Simulation summary

With optB88-vdW//rev-vdW-DF2, we obtain for C2 adsorbed on Ru(0001) precovered with 3.9 O per nm² (1.02 nm² cell) (remark: the same calculation in rev-vdW-DF2 missed its lab check on clean surfaces) an E_f (vs. CH4(g), H2(g)) of 3.71 eV and a ΔE_ads relative to the clean surface (positive = weaker adsorption) of 0.67 eV.
With optB88-vdW//rev-vdW-DF2, we obtain for adsorbed BH2 on Ir(111) (remark: the same calculation in rev-vdW-DF2 missed its lab check) an E_f (vs. BH3(g), H2(g)) of -2.03 eV.
Calculations on F interstitial in amorphous InGaZnO4 (cooling rate 270 K/ps) (at a site where it rests at charge -1 as a fluoride ion, with F bonded to Zn at 1.99 Å, In at 2.09 Å, Zn at 2.36 Å, Fermi level at the conduction band minimum, against ½F2) with HSE06 (relaxed in HSE06) (remark: a learned potential made the glass; not checked against measurements; one site in one model) yield a formation energy in charge state -1 of -3.17 eV.
Calculations on CHCHCHC adsorbed on Rh(111) precovered with 6.0 O per nm² (1.01 nm² cell) with rev-vdW-DF2 (remark: this method missed its lab check on clean surfaces) yield an E_f (vs. CH4(g), H2(g)) of 4.67 eV and a ΔE_ads relative to the clean surface (positive = weaker adsorption) of 0.97 eV.
With rev-vdW-DF2, we obtain for Al(N(CH3)2) adsorbed on Mo(111) (remark: this method missed its lab check) a ΔE_form (ref. Al(s), CH4(g), NH3(g), H2(g)) of -0.79 eV.